{"formula": "amorphous SiO2 with 4.1 OH per nm²", "case": "C atom (in a molecule with no bond to the surface; bonded to H and 2 C; one of 2 alike) of intact adsorbed pyrrole, coverage 0.69 per nm²", "xc": "HSE06 ΔSCF on r2SCAN+rVV10 geometries", "remark": "not checked against measurements; one small patch, and a learned potential made the glass; the surface is metastable, as it has a lower form", "core-level C 1s binding-energy shift (relative to C bonded to H and 2 C in gaseous pyrrole) [eV]": 0.14}
{"formula": "gas-phase reaction GeBr4 → GeBr3 + Br", "xc": "ωB97M-V//PBE0-D3(BJ)", "BDE at 298 K [kJ mol⁻¹]": 285.8, "Δ_rG (298 K, 1 bar) [kJ mol⁻¹]": 240, "Δ_rG (500 K, 1 bar) [kJ mol⁻¹]": 208, "Δ_rG (700 K, 1 bar) [kJ mol⁻¹]": 176}
{"formula": "Rh thermal ALD on Rh(111) (precursor: RhCp(1,3-butadiene), reactant: N2O)", "case": "doses: 10 Pa for 2 s then 100 Pa for 10 s, with 5 s purges", "xc": "a mean-field microkinetic model on rev-vdW-DF2 (worse than guessing on published processes)", "remark": "this model missed its lab check; the precursor already loosens a ligand as it lands; the model has no sink for the precursor's carbon, so any that stays limits growth; no sign that the precursor is stable; the precursor may go on decomposing, so the real window may end far lower; the film may be impure", "top of the ALD temperature window over a 50 to 400 °C sweep [°C]": 400}
{"formula": "cyclopentadienyl adsorbates on the Al/Ir-terminated IrAl(110) surface", "case": "supercell area of 1.02 nm²", "xc": "RPBE//rev-vdW-DF2", "remark": "not checked against measurements; a forced packing, past saturation", "average formation energy per adsorbate at a coverage of 4.9 nm⁻², relative to gas-phase CH4 and H2 [eV]": 7.74}
{"formula": "amorphous WO3 with 4.1 OH/nm² (model of the native oxide on W)", "case": "tetraisopropoxohafnium adsorbed, surface cell area 1.46 nm², p = 10 Pa", "xc": "transition-state theory on rev-vdW-DF2//r2SCAN+rVV10", "remark": "not checked against measurements; one patch of a glass that a learned potential made", "log10(equilibrium coverage) of the molecularly adsorbed species at 250 °C, as a fraction of sites and with reactions neglected": -1.4}
{"formula": "TiBr4* + AlH3* -> AlH3Br* + TiBr3* on Al-terminated Al3Ti (110)", "xc": "rev-vdW-DF2", "remark": "this method missed its lab check; the program warned about an electronic state", "reaction barrier referenced to the separately adsorbed reactants [eV]": 0.50}
{"formula": "a-InGaZnO4", "case": "O atom (bonded to 2 In and 1 Ga at 1.87 to 2.22 Å), sample 8, generated by quenching, no defect introduced", "xc": "r2SCAN with semicore states", "remark": "such values missed their lab check; a learned potential made the glass", "¹⁷O quadrupole coupling C_Q (eQV_zz/h) [MHz]": 4.83}
{"formula": "a-Si3N4 with an areal density of 4.3 per nm² for NH2 and 4.3 per nm² for NH", "case": "MoO2Cl2 adsorbed on a full inhibitor layer of methanesulfonic acid (bound by MeSO3H + NH2* → CH3SO3* + NH3; 3.4 per nm²), less one molecule per cell,, surface cell area 1.16 nm², p = 10 Pa", "xc": "transition-state theory on ωB97M-V//r2SCAN+rVV10", "remark": "not checked against measurements; one patch of a glass that a learned potential made; the slab has a lower form; with estimated vibrations", "log10(equilibrium coverage) of the molecularly adsorbed species at 400 °C, as a fraction of sites and with reactions neglected": -6.0}
{"formula": "RhCl3 on Si-terminated RhSi(011) (MnP prototype, axes b < a < c)", "xc": "RPBE//rev-vdW-DF2", "remark": "the same calculation in rev-vdW-DF2 missed its lab check on binding energies; some starts fell apart, so it may be short-lived", "harmonic ΔG_ads at 200 °C, 10 Pa [eV]": -1.94, "harmonic ΔG_ads at 300 °C, 10 Pa [eV]": -1.66, "harmonic ΔG_ads at 400 °C, 10 Pa [eV]": -1.38}
{"formula": "(100)-oriented NiO with a clean surface", "case": "etch step *OH + *OH → *O + H2O(g) (H2O forming from OH and a neighbouring OH; once the site has reacted with 2 HCl), 1.38 nm² supercell", "xc": "ωB97M-V//r2SCAN+rVV10", "remark": "not checked against measurements; no Hubbard U; the initial surface may have a lower form", "reaction energy with the separated products as the final state [eV]": 1.32, "ΔE_rxn before desorption of the products [eV]": 1.44}
{"formula": "amorphous In-Zn oxide (In:Zn = 2:1)", "case": "24 Zn atoms, defect-free, quenched sample 1", "xc": "r2SCAN", "remark": "not checked against measurements; a learned potential made the glass", "standard deviation of per-atom Zn 1s binding-energy shifts in the initial-state approximation [eV]": 0.28, "most negative Zn 1s core-level binding-energy shift from the average (initial-state approximation) [eV]": -0.62, "highest initial-state Zn 1s core-level shift (CLS) with respect to the atoms' mean binding energy [eV]": 0.55}
{"formula": "gas-phase oxidative addition IrCp(CO) + H2 → IrH2Cp(CO)", "xc": "r2SCAN-D4//ωB97X-D3(BJ)", "remark": "the same calculation in ωB97M-V missed its lab check on activation energies; strong spin-orbit coupling is left out", "enthalpic barrier at 298 K from infinitely separated reactants along the triplet reaction path [kJ mol⁻¹]": 38.3}